DFT results

[PBEsol + Landauer transport] O at the Σ13 (431)[-111] symmetric tilt grain boundary in bcc Mo, interstitial, 0.99 solute atoms per nm² (remark: the same calculation in r2SCAN missed its lab check on pure metals' clean boundaries; may not be converged): solute-induced increase in specific grain boundary resistance = 0.015 fΩ m², RA product = 0.785 fΩ m², mean reflection coefficient for electrons = 49.1 %, Landauer conductance per unit cross-sectional area = 0.6248 ×10¹⁵ S/m²